Computed values

Calculations on Y₆Ge₂AsS₃ (C2/m) with DFT-r2SCAN yield a permittivity at 633 nm (ε1) of 5.3 and a permittivity at 633 nm (ε2) of 9.0.

Calculations on Ba2AuO4 (I4/mmm) with DFT-r2SCAN yield a bulk modulus of 108 GPa.

With DFT-HSE06, we obtain for CsNa₂TeCl (Cmcm) a calculated least direct gap of 3.20 eV, a calculated band gap with spin-orbit coupling of 2.98 eV and a calculated least direct gap with spin-orbit coupling of 2.98 eV.

With DFT-r2SCAN, we obtain for CdZn4Se5 (R3m) a distance to the next valence band of 0.00 eV.